DFT results

hydrogenated amorphous silicon carbide (SiC:H) with 42% H (modelled as Si40C44H60), reaction Si-H + HF → Si-F + H2 of one molecule with one Si-H bond, at one 1.48 Å bond picked as typical, with the attacked Si bonded to 1 H and 3 C, and the leaving H to 1 Si, with the molecule beside it, before it reacts by r2SCAN+rVV10 (remark: the glass is a bond-switching model) → net Bader charge of the silicon atom under attack 2.72 e, net atomic charge of the leaving H from Bader analysis -0.67 e, partial charge (Bader) on the molecule's F -0.80 e, q_Bader(transferred H) 0.73 e
amorphous Si₄₀O₄₀N₁₈C₁₀H₁₄ cell representing SiOCN with 11 at.% H, reaction Si-C + HF → Si-F + H-C of one molecule with one Si-C bond, at one 1.98 Å bond picked for a low transition state, with the attacked Si bonded to 2 O, 1 N and 1 C, and the leaving C to 2 H and 2 Si at angles of 97°, 109° and 140° to the bond, at the transition state by r2SCAN+rVV10 (remark: the glass is a bond-switching model) → net Bader charge of the silicon atom under attack 3.05 e, net atomic charge of the leaving C from Bader analysis -1.27 e, partial charge (Bader) on the molecule's F -0.82 e, q_Bader(transferred H) 0.64 e
amorphous Si2N2O, reaction Si-O + H2 → Si-H + H-O of one molecule with one Si-O bond, at one 1.68 Å bond picked for a low product, with the attacked Si bonded to 3 O and 1 N, and the leaving O to 2 Si at an angle of 89° to the bond, before the molecule comes by r2SCAN+rVV10 (remark: a learned potential made the glass) → net Bader charge of the silicon atom under attack 3.18 e, net atomic charge of the leaving O from Bader analysis -1.63 e
Si₃₆O₇₅H₆ model of amorphous SiO₂ with a 1:6 OH-to-Si ratio, reaction Si-OH + NH3 → Si-NH2 + H2O of one molecule with one Si-OH bond, at one 1.62 Å bond picked for a low product, with the attacked Si bonded to 4 O, and the leaving O to 1 H and 1 Si at an angle of 114° to the bond, with the molecule beside it, before it reacts by r2SCAN+rVV10 (remark: the glass is a bond-switching model; other bonds change too) → net Bader charge of the silicon atom under attack 3.24 e, net atomic charge of the leaving O from Bader analysis -1.49 e, partial charge (Bader) on the molecule's N -1.31 e, q_Bader(transferred H) 0.47 e
a-SiCN:H (39 at.% H, Si₃₆N₂₂C₂₈H₅₄), reaction Si-CH3 + CH3OH → Si-OCH3 + CH4 of one molecule with one Si-CH3 bond, at one 1.87 Å bond picked as typical, with the attacked Si bonded to 1 H and 3 C, and the leaving C to 3 H and 1 Si at angles of 105°, 113° and 114° to the bond, in the product by r2SCAN+rVV10 (remark: the glass is a bond-switching model) → net Bader charge of the silicon atom under attack 2.87 e, partial charge (Bader) on the molecule's O -1.40 e
low-k organosilicate glass (SiCOH) with a 1:3 CH3:Si ratio (Si₃₀C₁₀O₅₅H₃₀ supercell), reaction Si-CH3 + HCl → Si-Cl + CH4 of one molecule with one Si-CH3 bond, transition-state geometry for breaking one typical 1.83 Å bond joining the target Si (neighbors: 3 O, 1 C) to the leaving C (neighbors: 3 H, 1 Si, angles to this bond 110°, 110° and 112°) by r2SCAN+rVV10 (remark: the glass is a bond-switching model) → net Bader charge of the silicon atom under attack 3.16 e, net atomic charge of the leaving C from Bader analysis -0.57 e, partial charge (Bader) on the molecule's Cl -0.66 e, q_Bader(transferred H) 0.16 e
OSG network (SiCOH) of composition Si₂₇C₁₈O₄₅H₅₄ with 1.5 silicon atoms per CH3 group, reaction Si-O + H2 → Si-H + H-O of one molecule with one Si-O bond, in the transition state, for a 1.64 Å bond chosen as representative, where the Si under attack is bound to 3 O and 1 C and the departing O to 2 Si at 134° to the bond by r2SCAN+rVV10 (remark: the glass is a bond-switching model) → net Bader charge of the silicon atom under attack 3.07 e, net atomic charge of the leaving O from Bader analysis -1.52 e, QTAIM charge of the molecule's attacking H atom -0.63 e, q_Bader(transferred H) 0.57 e
hydrogenated amorphous silicon, with 10% H (modelled as H12Si108), reaction Si-H + H2 → Si-H + H2 of one molecule with one Si-H bond, at one 1.5 Å bond picked as typical, with the attacked Si bonded to H at 1.50, Si at 2.33, Si at 2.35 and Si at 2.48 Å, and the leaving H to 1 Si, before the molecule comes by r2SCAN+rVV10 (remark: a learned potential made the glass) → net Bader charge of the silicon atom under attack 0.65 e, net atomic charge of the leaving H from Bader analysis -0.62 e
amorphous SiN:H network in which H makes up 20% of the atoms (Si₄₄N₆₂H₂₆ cell), reaction Si-N + NH3 → Si-NH2 + H-N of one molecule with one Si-N bond, at one 1.79 Å bond picked for a low transition state and for a low product, with the attacked Si bonded to 1 H and 3 N, and the leaving N to 1 H and 2 Si at angles of 109° and 136° to the bond, with the molecule beside it, before it reacts by r2SCAN+rVV10 (remark: the glass is a bond-switching model) → net Bader charge of the silicon atom under attack 2.99 e, net atomic charge of the leaving N from Bader analysis -1.95 e, partial charge (Bader) on the molecule's N -1.25 e, q_Bader(transferred H) 0.41 e
Si₂₂C₂₂O₃₃H₆₆ model of organosilicate glass (SiCOH) with a methyl-to-silicon ratio of 1, reaction Si-O + HBr → Si-Br + H-O of one molecule with one Si-O bond, at one 1.63 Å bond picked as typical, with the attacked Si bonded to 3 O and 1 C, and the leaving O to 2 Si at an angle of 130° to the bond, before the molecule comes by r2SCAN+rVV10 (remark: the glass is a bond-switching model) → net Bader charge of the silicon atom under attack 3.15 e, net atomic charge of the leaving O from Bader analysis -1.64 e
H-free amorphous silicon oxycarbide with 9 at.% C (Si₄₂C₁₀O₆₄ model), reaction Si-C + H2O → Si-OH + H-C of one molecule with one Si-C bond, at one 1.98 Å bond picked for a low product, with the attacked Si bonded to 3 O and 1 C, and the leaving C to 4 Si at angles of 108°, 108° and 120° to the bond, at the transition state by r2SCAN+rVV10 (remark: the glass is a bond-switching model; the highest of 3 saddles; a higher saddle may lie on the way) → net Bader charge of the silicon atom under attack 3.19 e, net atomic charge of the leaving C from Bader analysis -2.73 e, partial charge (Bader) on the molecule's O -1.43 e, q_Bader(transferred H) 0.68 e
organosilicate glass (SiCOH) with CH2 as a quarter of its bridges (modelled as Si32C16O48H32), reaction Si-O + NH3 → Si-NH2 + H-O of one molecule with one Si-O bond, at one 1.62 Å bond picked for a low transition state, with the attacked Si bonded to 4 O, and the leaving O to 2 Si at an angle of 162° to the bond, at the transition state by r2SCAN+rVV10 (remark: the glass is a bond-switching model) → net Bader charge of the silicon atom under attack 3.23 e, net atomic charge of the leaving O from Bader analysis -1.54 e, partial charge (Bader) on the molecule's N -1.50 e, q_Bader(transferred H) 0.57 e
Si₄₄O₆₆ model of amorphous SiOₓ with x = 1.5, reaction Si-Si + H2O → Si-OH + H-Si of one molecule with one Si-Si bond, at one 2.42 Å bond picked for a low transition state and for a low product, with the attacked Si bonded to 2 O and 2 Si, and the leaving Si to 2 O and 2 Si at angles of 102°, 111° and 117° to the bond, with the molecule beside it, before it reacts by r2SCAN+rVV10 (remark: the glass is a bond-switching model) → net Bader charge of the silicon atom under attack 1.62 e, net atomic charge of the leaving Si from Bader analysis 1.76 e, partial charge (Bader) on the molecule's O -1.25 e, q_Bader(transferred H) 0.65 e
a-SiCN:H (21 at.% H, Si₄₆N₃₂C₂₆H₂₈), reaction Si-H + NH3 → Si-NH2 + H2 of one molecule with one Si-H bond, at one 1.49 Å bond picked as typical, with the attacked Si bonded to 1 H, 1 N and 2 C, and the leaving H to 1 Si, before the molecule comes by r2SCAN+rVV10 (remark: the glass is a bond-switching model) → net Bader charge of the silicon atom under attack 2.78 e, net atomic charge of the leaving H from Bader analysis -0.68 e
fluorosilicate glass (SiOF) with 7% F (modelled as Si36F8O68), reaction Si-O + H2O → Si-OH + H-O of one molecule with one Si-O bond, at one 1.63 Å bond picked as typical, with the attacked Si bonded to 4 O, and the leaving O to 2 Si at an angle of 130° to the bond, at the transition state by r2SCAN+rVV10 (remark: the glass is a bond-switching model) → net Bader charge of the silicon atom under attack 3.26 e, net atomic charge of the leaving O from Bader analysis -1.53 e, partial charge (Bader) on the molecule's O -1.42 e, q_Bader(transferred H) 0.64 e
amorphous SiBCN with 8% H (modelled as Si28B24N54C8H10), reaction Si-C + H2 → Si-H + H-C of one molecule with one Si-C bond, at one 1.96 Å bond picked as typical, with the attacked Si bonded to 3 N and 1 C, and the leaving C to 1 B and 3 Si at angles of 80°, 108° and 134° to the bond, before the molecule comes by r2SCAN+rVV10 (remark: the glass is a bond-switching model) → net Bader charge of the silicon atom under attack 2.97 e, net atomic charge of the leaving C from Bader analysis -2.66 e